formula; space group; case; experiment; theory; net magnetic moment [μB per atom]
HfNbV2O8; P2; -; -; r2SCAN meta-GGA; 0.25
B8FeMg3; Cmmm; -; -; r2SCAN meta-GGA; 0.25
Co8Mo3Ti; P-4m2; biaxial ε∥ = +2%, (001) plane; -; GGA-PBE; 0.38
FeMn; Pm-3m; uniaxial strain ∥ [111]: +3%, transverse dimensions constant; -; GGA-PBEsol; 1.56
W2MoReSeS7; -; sheet; -; GGA-PBE; 0.07
NdTe; Fm-3m; -; -; GGA-PBE; 1.88
Al2CoCu; R3m; -; -; r2SCAN meta-GGA; 0.38
CdMnSe2; Pm; biaxial ε∥ = +2%, (100) plane; -; r2SCAN meta-GGA; 0.00
Bi4Cu3Eu3; I-43d; -; -; PBE+U; 0.00
N2VW; P4/mmm; -; -; r2SCAN+rVV10; 0.35
CoBrCl; -; sheet, +0.5% biaxial strain in its plane; -; HSEsol; 1.00
Li3Fe3PdO8; R-3m; -1.6% biaxial strain in the (0001) plane; -; GGA-PBEsol; 0.96
MoReSe4; P-6m2; -; -; GGA-PBE; 0.05
Mo2Se8VW; P-6m2; biaxial ε∥ = +0.5%, (0001) plane; -; PBE+D3(BJ); 0.07
cobalt bromide; P-3m1; -; -; rev-vdW-DF2; 0.99
cobalt; Im-3m; -; saturation moment per atom 1.41 μB (bcc); BLYP; 1.77
Cr3CsO9Ta; Pmn2_1; -; -; PBE+U; 0.43
La2Ru3Fe3Si4; P2/m; -1.5% uniaxial strain along [010], other dimensions held; -; r2SCAN meta-GGA; 0.42
B20 manganese monosilicide; P2_13; ε_[110] = -2.4%, uniaxial; unstrained MnSi (P213): saturation moment per atom 0.2 μB (below Curie temperature); GGA-PBEsol; 0.44
MnTiAsBi; P3m1; on the lattice of MnTiAsSb; -; GGA-PBE; 0.78
CoFe7; C2/m; ε_[001] = +3%, uniaxial; -; GGA-PBE; 2.33
HfNbO8TiV; Pmmm; -; -; HSE06 hybrid DFT; 0.16
Co3Ir2Ni; C2/m; -; -; GGA-PBEsol; 0.90
iron monoboride; Pnma; ferromagnetic; FeB (FeB type, Pnma): saturation moment per atom 0.56 μB (bulk magnetic measurements); GGA-PBE; 0.58
CoFeMnNi5; Pmm2; biaxial ε∥ = +1.2%, (001) plane; -; GGA-PBE; 1.31
InMn2O6Sc; P-3m1; biaxial ε∥ = -3.6%, (0001) plane; -; LAK; 0.80
NaTiNBr; R3m; -1.5% biaxial strain in the (0001) plane; -; SCAN; 0.25
As6Ge3Mn3Sn2; I-4; -; -; GGA-PBE; 0.00
Fe3GaB; Pm-3m; spins alternating (111) planes; -; WC; 0.00
Al2FeLa3O9; P4/mmm; biaxial ε∥ = +2.4%, (001) plane; -; WC; 0.21
WTiV2O8; P2/m; at 8 GPa; -; revPBE; 0.27
CoAl; P-3m1; -; -; GGA-PBEsol; 0.72